Calculated properties

PBEsol on rescaled r2SCAN geometries gives interstitial O (O$_\text{i}$) diffusion in ditantalum nitride (Ta$_{2}$N) [P-31m] (remark: not checked against measurements) a migration barrier for 3D diffusion without ZPE correction of 2.17 eV and an activation energy for three-dimensional migration including r2SCAN zero-point energy of 2.18 eV. r2SCAN+rVV10 on rescaled r2SCAN geometries gives interstitial H (H$_\text{i}$) diffusion in tantalum nitride (TaN) [P-6m2] (remark: not checked against measurements) a migration barrier for 3D diffusion without ZPE correction of 2.59 eV and an activation energy for three-dimensional migration including r2SCAN zero-point energy of 2.58 eV. r2SCAN gives interstitial B (B$_\text{i}$) diffusion in copper (Cu) [Fm-3m] (remark: this method missed its lab check on diffusivities) a migration barrier for 3D diffusion without ZPE correction of 0.95 eV and a zero-point-corrected energy barrier to three-dimensional migration of 0.92 eV. PBEsol on rescaled r2SCAN geometries predicts that N migration by the interstitial mechanism in Al3Sc [Pm-3m] (remark: not checked against measurements) has a migration barrier for 3D diffusion without ZPE correction of 1.11 eV and an activation energy for three-dimensional migration including r2SCAN zero-point energy of 1.09 eV. r2SCAN gives interstitial Cl (Cl$_\text{i}$) diffusion in tungsten (W) [Im-3m] (remark: not checked against measurements) a migration barrier for 3D diffusion without ZPE correction of 0.18 eV and a zero-point-corrected energy barrier to three-dimensional migration of 0.16 eV. r2SCAN predicts that interstitial N (N$_\text{i}$) diffusion in copper dialuminide (CuAl$_{2}$) [I4/mcm] (remark: not checked against measurements) has a migration barrier for 3D diffusion without ZPE correction of 2.75 eV and a zero-point-corrected energy barrier to three-dimensional migration of 2.72 eV. r2SCAN+rVV10 on rescaled r2SCAN geometries gives interstitial F (F$_\text{i}$) diffusion in ruthenium monosilicide (RuSi) [Pm-3m] (remark: not checked against measurements) a migration barrier for 3D diffusion without ZPE correction of 0.73 eV and an activation energy for three-dimensional migration including r2SCAN zero-point energy of 0.70 eV. RPBE on rescaled r2SCAN geometries gives interstitial H (H$_\text{i}$) diffusion in Al1 N2 Ti1 [I4$_{1}$/amd] (remark: not checked against measurements) a migration barrier for 3D diffusion without ZPE correction of 0.41 eV and an activation energy for three-dimensional migration including r2SCAN zero-point energy of 0.31 eV. r2SCAN gives F migration by the interstitial mechanism in Mo3Al [Pm-3n] (remark: not checked against measurements) a migration barrier for 3D diffusion without ZPE correction of 0.42 eV and a zero-point-corrected energy barrier to three-dimensional migration of 0.40 eV. r2SCAN+rVV10 on rescaled r2SCAN geometries gives H migration by the interstitial mechanism in Nb [Im-3m] (remark: the same calculation in r2SCAN missed its lab check on activation energies) a migration barrier for 3D diffusion without ZPE correction of 0.15 eV and an activation energy for three-dimensional migration including r2SCAN zero-point energy of 0.11 eV. r2SCAN+rVV10 on rescaled r2SCAN geometries gives interstitial N (N$_\text{i}$) diffusion in nickel monoaluminide (NiAl) [Pm-3m] (remark: not checked against measurements) a migration barrier for 3D diffusion without ZPE correction of 0.50 eV and an activation energy for three-dimensional migration including r2SCAN zero-point energy of 0.48 eV. r2SCAN gives interstitial O (O$_\text{i}$) diffusion in platinum dialuminide (PtAl$_{2}$) [Fm-3m] (remark: not checked against measurements; a lower, broken-up form of the interstitial isn't counted) a migration barrier for 3D diffusion without ZPE correction of 0.25 eV and a zero-point-corrected energy barrier to three-dimensional migration of 0.23 eV. PBEsol on rescaled r2SCAN geometries predicts that O migration by the interstitial mechanism in TiAl3 [I4/mmm] (remark: not checked against measurements) has a migration barrier for 3D diffusion without ZPE correction of 0.50 eV and an activation energy for three-dimensional migration including r2SCAN zero-point energy of 0.50 eV. r2SCAN predicts that interstitial B (B$_\text{i}$) diffusion in Al1 C1 Ti2 [P6$_{3}$/mmc] (remark: not checked against measurements) has a migration barrier for 3D diffusion without ZPE correction of 3.07 eV and a zero-point-corrected energy barrier to three-dimensional migration of 3.09 eV. PBEsol on rescaled r2SCAN geometries gives Ar migration by the interstitial mechanism in Rh [Fm-3m] (remark: not checked against measurements; the small cell strains the interstitial, raising its energy; the small cell strains the saddle, raising its energy) a migration barrier for 3D diffusion without ZPE correction of 0.70 eV and an activation energy for three-dimensional migration including r2SCAN zero-point energy of 0.68 eV. RPBE on rescaled r2SCAN geometries predicts that O migration by the interstitial mechanism in Mo3Si [Pm-3n] (remark: not checked against measurements) has a migration barrier for 3D diffusion without ZPE correction of 0.76 eV and an activation energy for three-dimensional migration including r2SCAN zero-point energy of 0.73 eV.